the polar Pca2₁ phase of ZrO2 with 3.12 cat.% Sr and 6.25 cat.% Nb (zero stress, single Zr29Nb2SrO64 SQS, single domain, axis 1 ∥ long axis, axis 3 ∥ P (fluorite reference)) was studied in DFT-PBEsol (remark: not checked against measurements), where its piezoelectric charge coefficient (d33) equals -2.5 pm/V, its piezoelectric charge coefficient (d31) equals -3.3 pm/V, its piezoelectric charge coefficient (d32) equals -3.0 pm/V, its piezoelectric charge coefficient (d15) equals -3.1 pm/V, its piezoelectric charge coefficient (d24) equals 11.0 pm/V and its substrate-clamped piezoelectric response d33,f along c equals -4.57 pm/V.